Simulation summary

barium ditelluride in C2/m, No. 12 / r2SCAN+rVV10 / area-normalized exfoliation energy: 20.7 meV/Å² / energy of exfoliation: 150 meV per atom / E_exf (lower-energy stacking): 22.4 meV/Å²
Ca2NiGa in R3m / r2SCAN+rVV10 / area-normalized exfoliation energy: 47.5 meV/Å² / energy of exfoliation: 175 meV per atom / N(EF) of the monolayer: 1.01 per eV per atom / single-layer work function Φ: 2.90 eV / monolayer thickness between outermost atomic centers: 3.58 Å
tantalum diselenide in P63mc, No. 186 / r2SCAN+rVV10 / area-normalized exfoliation energy: 23.4 meV/Å² / energy of exfoliation: 82 meV per atom / N(EF) of the monolayer: 0.57 per eV per atom / single-layer work function Φ: 4.78 eV / monolayer thickness between outermost atomic centers: 3.26 Å
I2 Np1 S2 in C2/m, No. 12 / r2SCAN+rVV10 / area-normalized exfoliation energy: 11.4 meV/Å² / energy of exfoliation: 56 meV per atom / E_exf (lower-energy stacking): 12.5 meV/Å²
strontium tetrafluoroborate in P-3m1, No. 164 / r2SCAN+rVV10 / area-normalized exfoliation energy: 26.2 meV/Å² / energy of exfoliation: 69 meV per atom / single-layer ionisation potential: 10.62 eV / electron affinity of an isolated layer: 2.13 eV / monolayer thickness between outermost atomic centers: 6.12 Å
As2 Cu2 Se5 in C2/m, No. 12 / r2SCAN+rVV10 / area-normalized exfoliation energy: 20.6 meV/Å² / energy of exfoliation: 52 meV per atom / N(EF) of the monolayer: 0.31 per eV per atom / single-layer work function Φ: 5.17 eV / monolayer thickness between outermost atomic centers: 6.15 Å
Nb1 Ni1 Te5 in Cmcm, No. 63 / r2SCAN+rVV10 / area-normalized exfoliation energy: 23.3 meV/Å² / energy of exfoliation: 93 meV per atom / N(EF) of the monolayer: 0.26 per eV per atom / single-layer work function Φ: 4.92 eV / monolayer thickness between outermost atomic centers: 4.45 Å
Ni2PdTe6 in P-31m / r2SCAN+rVV10 / area-normalized exfoliation energy: 36.3 meV/Å² / energy of exfoliation: 161 meV per atom / E_exf (lower-energy stacking): 36.7 meV/Å² / N(EF) of the monolayer: 0.50 per eV per atom / single-layer work function Φ: 4.58 eV
C1 Cl2 Pa2 in R-3m, No. 166 / r2SCAN+rVV10 / area-normalized exfoliation energy: 18.1 meV/Å² / energy of exfoliation: 41 meV per atom / N(EF) of the monolayer: 0.41 per eV per atom / single-layer work function Φ: 4.23 eV / monolayer thickness between outermost atomic centers: 6.57 Å
Br1 Cr2 I1 Se2 in Pmm2, No. 25 / r2SCAN+rVV10 / area-normalized exfoliation energy: 15.6 meV/Å² / energy of exfoliation: 48 meV per atom / vacuum potential jump across the isolated layer: 0.41 eV
Sb5 Sn4 Zn1 in R3m, No. 160 / r2SCAN+rVV10 / area-normalized exfoliation energy: 16.9 meV/Å² / energy of exfoliation: 28 meV per atom / E_exf (lower-energy stacking): 37.2 meV/Å² / N(EF) of the monolayer: 0.40 per eV per atom / vacuum potential jump across the isolated layer: 0.21 eV
Cl4 K1 O1 Os1 in C2/m, No. 12 / r2SCAN+rVV10 / area-normalized exfoliation energy: 14.9 meV/Å² / energy of exfoliation: 57 meV per atom / single-layer ionisation potential: 6.89 eV